Computed values

Within HSE06 hybrid DFT, oxygen vacancy near the a-HfO2/a-In2O3 interface (interface 2, depth 4.2 Å into a-In2O3, 4 indium neighbors) (remark: one site in one model; one charge is only metastable; the defect moves or rebonds away from this site; not converged with the cell's size; a lower structure may be missing; this method missed its lab check; includes rebonding) is found to have a ΔQ (+2/0) of 32.5 amu^½ Å.
fluorinated α-Al2O3(0001), with 15.3 bridging F per nm² (1.37 nm² surface cell) was studied in HSE06//r²SCAN+rVV10, where its VBM position of the slab on the absolute vacuum scale equals -10.19 eV and its LUMO level of the slab relative to vacuum equals -1.50 eV.
the gas-phase ion-pair formation e⁻ + GaH(OMe)2 → GaH(OMe)⁺ + OCH3⁻ + e⁻ was studied in ωB97M-V//ωB97X-D3(BJ) (remark: not checked against measurements), where its minimum energy thermochemically required for the reaction at 0 K equals 9.40 eV.
Within HSE06 on r²SCAN geometries, an In atom (bonded to 6 O; 3.71 Å from the defect) at an O vacancy holding one H (charge +1; as H on metal; the missing O was bonded to 1 In, 1 Ga and 2 Zn; nearest metals Ga at 2.0 Å, Zn at 2.2 Å, Zn at 2.4 Å, In at 3.0 Å and Ga at 3.1 Å) in amorphous InGaZnO4 (remark: such values missed their lab check, which had only other elements; a learned potential made the glass) is found to have a ¹¹⁵In quadrupolar coupling constant C_Q of -163 MHz.